[DFT (PBEsol)] As2Te3, Si_As defect (6-fold site) in a sheet, 1-in-12 replacement: E_vac − E_F = 4.45 eV
[DFT (PBEsol)] GeTe in Pnma, (001) surface plane, film 4.3 angstroms in thickness (remark: doubtful: it includes the strain energy of another functional's geometry): surface energy γ = 0.26 J/m2
[rev-vdW-DF2] Pt3TeSe5 in P3m1, V_Se^{0} defect (site 4 of 5), 36-atom supercell, referenced to the pure elements (remark: doubtful: it includes the strain energy of another functional's geometry): defect formation enthalpy ΔH_f = 1.78 eV
[SevenNet-l3i5 (machine-learned potential)] M-YNbO4, (010) surface plane, film 16.4 angstroms in thickness: surface energy γ = 0.98 J/m2
[hybrid DFT (HSE06)] A-type La2O3, (001) surface plane, film 12.1 angstroms in thickness: E_vac − E_CBM = 1.09 eV; vs expt.: La2O3 (P-3m1): electron affinity = 1.9 eV
[DFT (r2SCAN)] ordered MoAs0.5P0.5 in Pmn21, (100) surface plane, film 6.6 angstroms in thickness: density of states within about 0.2 eV of the Fermi energy = 0.722 states/eV per atom
[EAM (force field)] TiW4 in C2/m, (100) surface plane, film 6.4 angstroms in thickness: surface energy γ = 3.18 J/m2
[DFT (PBE)] Pd2LiBi in Fm-3m, (110) surface plane, film 9.1 angstroms in thickness: density of states within about 0.2 eV of the Fermi energy = 0.449 states/eV per atom